- cubic Y2O3 in Ia-3, F on O's site next to interstitial H, in its lowest form at each charge: HSE06 (remark: the pair may not be bound; not checked against measurements) change in formation energy at a hydrostatic volume change of -1.5% (charge +2, Fermi level at the valence band top) 68 meV, change in formation energy at a hydrostatic volume change of +1.5% (charge +2, Fermi level at the valence band top) -71 meV, change in formation energy at -2% biaxial strain in the (001) plane in the most favourable orientation (charge +2, Fermi level at the valence band top) 75 meV, change in formation energy at +2% biaxial strain in the (001) plane in the most favourable orientation (charge +2, Fermi level at the valence band top) -39 meV, change in formation energy at -1% strain under uniaxial stress along [110] in the most favourable orientation (charge +2, Fermi level at the valence band top) 1 meV, change in formation energy at +1% strain under uniaxial stress along [110] in the most favourable orientation (charge +2, Fermi level at the valence band top) -22 meV